{"compound": "Cu2HfI6", "space_group": "P-3", "method": "r2SCAN+D4", "calculated bandgap [eV]": 1.4}
{"compound": "Zr2Sn3Te2", "space_group": "Cmcm", "method": "r2SCAN+rVV10", "calculated bandgap [eV]": 0.0}
{"compound": "orthorhombic TiSrSiO₅", "space_group": "P2₁2₁2₁", "method": "hybrid DFT (HSE06)", "calculated bandgap [eV]": 4.7}
{"compound": "rhombohedral TiSi₂P₄", "space_group": "R3m", "method": "hybrid DFT (HSE06)", "calculated bandgap [eV]": 0.8}
{"compound": "orthorhombic GaMgBO₄", "space_group": "Imma", "method": "DFT (r2SCAN)", "calculated bandgap [eV]": 4.0}
{"compound": "tetragonal GdSiPN₄", "space_group": "I4̄", "method": "hybrid DFT (HSE06)", "calculated bandgap [eV]": 5.0}
{"compound": "tetragonal VLaNaO₄", "space_group": "P4/nmm", "method": "DFT (r2SCAN)", "calculated bandgap [eV]": 0.8}
{"compound": "hexagonal Pd₂Sr₃", "space_group": "P6₃/mmc", "method": "DFT (r2SCAN)", "calculated bandgap [eV]": 0.0}
{"compound": "hexagonal PtZn₃Eu₄Ba₄O₁₅", "space_group": "P6₃mc", "method": "hybrid DFT (HSE06)", "calculated bandgap [eV]": 2.0}
{"compound": "TiSi2", "space_group": "I4/mmm", "method": "hybrid DFT (HSE06)", "calculated bandgap [eV]": 0.0, "lab value": "TiSi2 (ε): band gap = 0 eV (metallic, no gap)"}
{"compound": "monoclinic Au₂MgI₄", "space_group": "P2/m", "method": "hybrid DFT (HSE06)", "calculated bandgap [eV]": 3.4}
{"compound": "PbAs2O6", "space_group": "P-31m", "method": "G0W0 with spin-orbit coupling", "calculated bandgap [eV]": 4.5}